Simulation summary

ordered Sc0.125Al0.875N (Cm, monoclinic), substitutional Mn on the Sc site (Mn_Sc), alloy with an ordered atomic arrangement
functional: r²SCAN
local moment on the Mn atom (charge 0, in its PAW sphere): 3.53 μB
local moment on the Mn atom (charge -1, in its PAW sphere): 4.25 μB

ordered Hf0.5Zr0.5O2 (P-1, triclinic), substitutional Mn on the Zr site (Mn_Zr), alloy with an ordered atomic arrangement
functional: r²SCAN
local moment on the Mn atom (charge -1, in its PAW sphere): 3.75 μB
local moment on the Mn atom (charge -2, in its PAW sphere): 4.53 μB